Computed values

Task: estimate the r²SCAN+rVV10 result for C6H14N4O4S in C2/c.
Answer: effective mass of electrons along the crystallographic a axis 1.2 m_e and electron mass parallel to the b-axis 3.3 m_e

Task: estimate the r²SCAN result for BaPdO2 in Cmcm.
Answer: ⟨q_Bader⟩(Ba) 1.58 e, ⟨q_Bader⟩(Pd) 0.67 e and ⟨q_Bader⟩(O) -1.12 e

Q: What does r²SCAN give for Rh2PdSn2 in P4/mbm?
A: The partial DOS of Rh 4d states at EF per eV and Rh atom is 0.46, the partial DOS of Pd 4d states at EF per eV and Pd atom is 0.26, the partial DOS of Sn 5s states at EF per eV and Sn atom is 0.031 and the partial DOS of Sn 5p states at EF per eV and Sn atom is 0.27.

Q: What does r²SCAN give for HfAu2Zn in P63/mmc?
A: The imaginary part of the interband dielectric function at 3 eV is 18 and the imaginary part of the interband dielectric function at 5 eV is 9.3.